Simulation summary

We ran r2SCAN+rVV10 on a loss peak (mostly the O-H stretch of hydrogen-bonded OH bonded to Hf and Si) in the infrared difference spectrum (after less before, reacting groups only, field normal to the surface, 20 cm-1 line width) of the step O-HfBr3* + NH3 → O-HfBr2(NH2)* + HBr (earlier: HfBr4 binds at O-H and loses Br as HBr) on alpha-cristobalite SiO$_{2}$ (101) surface carrying 4.9 × 10¹⁴ single silanols/cm² (lateral cell size 1.6 nm²) (remark: such values missed their lab check in r2SCAN+rVV10; the product may have lower forms) and found that its harm. freq. is 3511 cm⁻¹.
When the band of the C-C stretch of CH bonded to two C and Ru (the lower in wavenumber of 2 such; one mode per cell) at the reacting site after the step N-H* + RuCp2 → N-Ru(C5H5)* + CpH on β-Si$_{3}$N$_{4}$(0001) surface terminated with 6.0 NH$_{2}$ and 6.0 NH per nm² (lateral cell size 1.5 nm²) is calculated with r2SCAN+rVV10 (remark: such values missed their lab check in r2SCAN+rVV10; the product may have lower forms), the harm. freq. is 1117 cm⁻¹ and the harmonic frequency ω of the deuterated analog (D for H) is 1058 cm⁻¹.
We ran HSE06 at r2SCAN's lattice on the Mg–F complex (Mg$_{Ga}$–F$_{i}$) in wurtzite GaN (charge 0, Cs symmetry, local vibrational mode: the 2nd highest of 6, mostly of atoms other than the defect's F and Mg) (remark: may lie within the host's longitudinal optical band) and found that its harm. freq. is 768 cm⁻¹.
When the band of the antisymmetric deformation of CH3 bonded to Si (2 modes per cell) at the reacting site after the step SiH3CH3(g) → SiH2CH3* + H* (at two bonded surface atoms (bare Ge and bare Ge)) on Si(110) covered with hydrogen except at the reacting site (lateral cell size 1.3 nm²) is calculated with rev-vdW-DF2 (remark: the product may have lower forms), the intensity-weighted band center in the harmonic approximation is 1402 cm⁻¹.
We ran r2SCAN+rVV10 on the band of the antisymmetric C-H stretch of CH3 bonded to Si (2 modes per cell) at the reacting site after the step SiHMe3 → SiMe3* + H* on clean (0001) surface of ruthenium (lateral cell size 1.0 nm²) (remark: such values missed their lab check in r2SCAN+rVV10; the product may have lower forms) and found that its intensity-weighted band center in the harmonic approximation is 3087 cm⁻¹, its 0→1 transition wavenumber (Morse oscillator estimate) is 2959 cm⁻¹ and its harmonic frequency ω of the deuterated analog (D for H) is 2284 cm⁻¹.
We ran PBEsol at r2SCAN's lattice on the P–O complex (P$_{Si}$–O$_{i}$) in 4H-SiC [#186] (4H polytype, charge -1, Cs symmetry, local vibrational mode: the highest of 5, mostly of atoms other than the defect's O and P, in a phonon gap) (remark: its lab check passed, but had no case like this) and found that its harm. freq. is 697 cm⁻¹.
We ran r2SCAN+rVV10 on the band of the bend of OH bonded to two Hf (mixed with the Ti-O stretch of O bonded to Hf and Ti; the 4th highest in wavenumber of 5 such; one mode per cell) at the reacting site after the step O-H* + TiCl4 → O-TiCl3* + HCl on hydroxylated monoclinic HfO2(-111), with 2.3 terminal OH and 2.3 bridging OH per nm² (1.3 nm² cell) (remark: such values missed their lab check in r2SCAN+rVV10; the product may have lower forms) and found that its harm. freq. is 815 cm⁻¹ and its harmonic frequency ω of the deuterated analog (D for H) is 598 cm⁻¹.
We ran DFT-PBEsol on the band of the bend of OH bonded to Al and Hf (the higher in wavenumber of 2 such; one mode per cell) at the reacting site after the step O-H* + HfCl4 → O-HfCl3* + HCl on (OH + H)/AlN(10-10) at full coverage (one OH atop each surface Al, one H atop each surface N) (lateral cell size 0.9 nm²) (remark: the product may have lower forms) and found that its harm. freq. is 1082 cm⁻¹.
We ran r2SCAN+rVV10 on a gain peak (mostly the symmetric C-H stretch of CH3 bonded to Si) in the infrared difference spectrum (after less before, reacting groups only, field normal to the surface, 20 cm-1 line width) of the step O-H* + O-SiMe2(NMe2)* → (O)2SiMe2* + HNMe2 (earlier: SiMe2(NMe2)2 binds at O-H and loses NMe2 as HNMe2) on hydroxylated α-Al2O3(0001), with 15.3 bridging OH per nm² (1.4 nm² cell) (remark: such values missed their lab check in r2SCAN+rVV10; the product may have lower forms) and found that its harm. freq. is 3009 cm⁻¹.
We ran rev-vdW-DF2 on the band of the Hf-Cl stretch of Cl bonded to Hf (mixed with the antisymmetric Zn-O stretch of O bonded to Hf and three Zn; one mode per cell) at the reacting site after the step HfCl4 → HfCl3* + Cl* on uncovered wz-ZnO(10-10) slab (lateral cell size 1.3 nm²) (remark: such values missed their lab check in r2SCAN+rVV10; the product may have lower forms; less sure, as it couples to atoms that were held) and found that its harm. freq. is 373 cm⁻¹.
When the band of the rock of CH3 bonded to three Mo (mixed with the torsion of CH3 bonded to three Mo; the lower in wavenumber of 2 such; one mode per cell) at the reacting site before the step Me* + H* → CH4 (earlier: CH4 dissociates at a bond to H) on bare Mo(110) (1.1 nm² cell) is calculated with DFT-PBEsol (remark: such values missed their lab check in r2SCAN+rVV10), the harm. freq. is 454 cm⁻¹.